Simulation summary

Q: What does r2SCAN+U give for calcium cobalt titanium oxide (Ca2CoTiO6) (No. 14)?
A: The n(Co 3d) per atom summed over filled states is 6.9, the VBM-referenced center of mass of the occupied Co 3d partial DOS is -3.51 eV, the n(Ti 3d) per atom summed over filled states is 2.0, the VBM-referenced center of mass of the occupied Ti 3d partial DOS is -3.09 eV, the n(O 2p) per atom summed over filled states is 5.1 and the VBM-referenced center of mass of the occupied O 2p partial DOS is -2.12 eV.

Q: What does r2SCAN+U give for calcium tin vanadium oxide (Ca2SnVO6) (No. 14)?
A: The n(O 2p) per atom summed over filled states is 5.1 and the VBM-referenced center of mass of the occupied O 2p partial DOS is -3.35 eV.

Q: What does r2SCAN+U+rVV10 give for sodium copper neptunium chloride (NaCuNpCl6) (No. 163)?
A: The n(Cu 3d) per atom summed over filled states is 9.9, the VBM-referenced center of mass of the occupied Cu 3d partial DOS is -1.01 eV, the n(Np 6d) per atom summed over filled states is 2.1, the n(Np 5f) per atom summed over filled states is 3.9, the VBM-referenced center of mass of the occupied Np 5f partial DOS is -1.33 eV and the n(Cl 3p) per atom summed over filled states is 5.4.

Q: What does r2SCAN give for AgInGaBi intermetallic (No. 216)?
A: The n(Ga 4s) per atom summed over filled states is 1.5, the occupied Ga 4s band center relative to the Fermi level is -5.26 eV, the n(Ga 4p) per atom summed over filled states is 1.8, the n(Bi 6s) per atom summed over filled states is 1.8, the occupied Bi 6s band center relative to the Fermi level is -10.82 eV and the n(Bi 6p) per atom summed over filled states is 3.1.

Task: estimate the r2SCAN+U result for Fe3 Ni2 O24 P6 Ti1 (No. 146).
Answer: n(Ni 3d) per atom summed over filled states 8.2, occupied Ni 3d band center relative to the Fermi level -2.84 eV, n(Fe 3d) per atom summed over filled states 5.6, occupied Fe 3d band center relative to the Fermi level -5.72 eV, n(Ti 3d) per atom summed over filled states 1.9 and occupied Ti 3d band center relative to the Fermi level -4.13 eV

Q: What does r2SCAN give for Zr2Co3Ga5 (Ibam)?
A: The n(Ga 4p) per atom summed over filled states is 2.3 and the occupied Ga 4p band center relative to the Fermi level is -3.56 eV.

Q: What does r2SCAN+U give for MgNiPt2O6 (Cmmm)?
A: The n(Ni 3d) per atom summed over filled states is 8.4, the VBM-referenced center of mass of the occupied Ni 3d partial DOS is -1.80 eV, the n(Pt 5d) per atom summed over filled states is 7.6, the VBM-referenced center of mass of the occupied Pt 5d partial DOS is -3.80 eV, the n(O 2p) per atom summed over filled states is 5.0 and the VBM-referenced center of mass of the occupied O 2p partial DOS is -4.18 eV.

Q: What does r2SCAN+rVV10 give for BiAl2Te4 (I4/m)?
A: The n(Bi 6s) per atom summed over filled states is 2.0, the VBM-referenced center of mass of the occupied Bi 6s partial DOS is -10.22 eV, the n(Bi 6p) per atom summed over filled states is 2.6, the VBM-referenced center of mass of the occupied Bi 6p partial DOS is -2.06 eV, the n(Al 3p) per atom summed over filled states is 1.8 and the n(Te 5s) per atom summed over filled states is 1.7.